According to r²SCAN, TiCrAs (space group P4/nmm) has a largest atomic moment of 2.66 μB, a magnetisation of 0.00 T, a size of the spin polarisation at Fermi level of 0.0 % and a lead of parallel spins over the best other order of -329.1 meV per magnetic atom.
According to r²SCAN, Fe3Ir4Be (space group P-3m1) has a formation energy of -0.3 eV/atom.
At the r2SCAN+U level, CoZrF6 (space group R-3m) shows a density of 3.32 g/cm³ and an energy above competing phases of 23 meV/atom.
According to r²SCAN, Y3Mg2N4Cl (space group P3m1) has a calculated band gap of 1.4 eV.
According to r2SCAN+U, CsVMoCl6 (space group P3m1) has a density of 2.87 g/cm³ and an energy above competing phases of 12 meV/atom.
At the DD-r2SCANH with spin-orbit coupling level, NaBaP (space group P-62m) shows a calculated band gap of 1.9 eV.
At the r²SCAN level, ZnCoSe2 (space group P-4m2) shows a density of 5.34 g/cm³, an energy above competing phases of 4 meV/atom and a cohesive energy of 3.39 eV/atom.
According to r²SCAN, Li2V3O7 (space group P1) has a density of 3.76 g/cm³, an energy above competing phases of 78 meV/atom and a cohesive energy of 5.62 eV/atom.
According to an optimally tuned hybrid (PBE-based), Cs2BaPa2O7 (space group I4/mmm) has a tuned share of exact exchange at short range of 24.1 % and a spread of the Wannier function that it's tuned on of 1.79 Å².
According to HSE06+D3, MgGa2Se4 (space group I-4) has a formation energy of -0.9 eV/atom.
At the r²SCAN level, CaLu4ON4 (space group I4/mmm) shows a calculated band gap of 0.4 eV.
According to r²SCAN, LiTiCo2H6 (space group Fm-3m) has a magnetic moment of 0.0 μB/atom.